Q: What does HSE06 give for tetragonal VNbCl6 [I4/mmm, tetragonal] (remark: not the ground state)?
A: The volume is 29.3 Å³ per atom.

Task: estimate the PBEsol result for Ni4N [Pm-3m] (-1.2% biaxial strain in the (001) plane) (remark: without LO-TO splitting).
Answer: top optical phonon 613 cm⁻¹

Q: What does PBEsol give for monoclinic CoAlLi2O4 [P2/m, monoclinic]?
A: The volume is 8.0 Å³ per atom.

Task: estimate the r2SCAN result for tetragonal GaInNa2Te4 [I-4, tetragonal] (external pressure of 8 GPa).
Answer: density 5.653 g/cm³, mean distance to the nearest neighbour 2.660 Å and mean distance from the Na site to its 4 nearest neighbours 2.927 Å

Q: What does rVV10 give for orthorhombic CrTe2 [Cmcm, orthorhombic]?
A: The lattice constant a is 3.715 Å, the lattice constant b is 6.390 Å, the lattice constant c is 13.22 Å, the density is 6.504 g/cm³ and the mean distance to the nearest neighbour is 2.710 Å.

Q: What does r2SCAN give for monoclinic WPb3O6 [C2/m, monoclinic]?
A: The hole mass (harmonic mean over directions) is 0.568 m_e and the highest zone-centre vibration of the computed cell is 781.8 cm⁻¹.

Task: estimate the EAM (force field) result for cubic FeTi3Co4 [Im-3m, cubic].
Answer: volume 13.3 Å³ per atom

Task: estimate the r2SCAN result for delta-Ni3Nb (+1.6% (010) biaxial strain, out-of-plane dimension fixed).
Answer: density of states within about 0.2 eV of the Fermi level 0.638 states/eV per atom, energy relative to the unstrained cell 9.904 meV/atom and mean in-plane stress, positive in tension 7.890 GPa

Q: What does LDA give for hexagonal TaNaO2 [P63/mmc, hexagonal]?
A: The static permittivity is 10.1.

Q: What does r2SCAN give for orthorhombic AuCsTe [Cmcm, orthorhombic]?
A: The hole mass (harmonic mean over directions) is 0.692 m_e.

Task: estimate the LDA+U result for Hf2PdAg [P4/mmm] (on the lattice of Lu2PdAg) (remark: doubtful).
Answer: mean Fermi velocity 3.181 10⁵ m/s

Q: What does HSE06 give for orthorhombic PtMo2W [Ama2, orthorhombic] (using the TiMo2Pt cell parameters)?
A: The density of states within about 0.2 eV of the Fermi level is 0.697 states/eV per atom.